Calculated properties

Q: What does ωB97X-D3(BJ) give for gaseous SiH2(thf)⁻ (doublet, in loosely held pieces, anion of: dihydrido(tetrahydrofuran)silicon)?
A: The shortest Si–H interatomic distance is 1.549 Å and the d(Si–O) is 5.127 Å.

Task: estimate the ωB97X-D3(BJ) result for gaseous SiH2(NEt2)⁻ (singlet, anion of: (diethylamido)dihydridosilicon).
Answer: minimum center–ligand bond length r(Si–H) 1.539 Å, longest Si(center)–H(ligand) distance 1.560 Å, d(Si–N) 1.831 Å, angle between two Si–H bonds 93 deg, smallest hydrogen–silicon–nitrogen angle 99 deg and widest H–Si–N angle 100 deg

Task: estimate the ωB97X-D3(BJ) result for gaseous SiH3(SMe)⁻ (doublet, in loosely held pieces, anion of: (methanethiolato)silane) (remark: the ion is at best metastable).
Answer: shortest Si–H interatomic distance 1.510 Å and d(Si–S) 2.040 Å

Q: What does ωB97X-D3(BJ) give for gaseous SiH3I⁻ (doublet, anion of: iodosilane)?
A: The minimum center–ligand bond length r(Si–H) is 1.499 Å, the longest Si(center)–H(ligand) distance is 1.532 Å, the d(Si–I) is 2.977 Å, the smallest H–Si–H bond angle is 102 deg, the widest H–Si–H angle is 106 deg and the smallest hydrogen–silicon–iodine angle is 94 deg.